First-principles data

crystal & system & functional & length of the new Se-Ge bond in the product [Å] & length of the new H-Ge bond in the product [Å] \\
\hline
Ge(001)-(2×1):H surface, apart from the reacting sites & reaction H2Se(g) → SeH* + H* (dissociative adsorption) at the two atoms of one dimer (bare Ge and bare Ge), slab model with a 2.56 nm² lateral cell & r2SCAN+rVV10 & 2.38 & 1.54 \\